Computed values

* rhombohedral In₃Te₄ (space group R3̄m), point defect Co_In (site 1 of 2), on 1 of 12 sublattice sites: DFT (LDA) (remark: doubtful: it includes the strain energy of another functional's geometry) substitutional energy 1.3 eV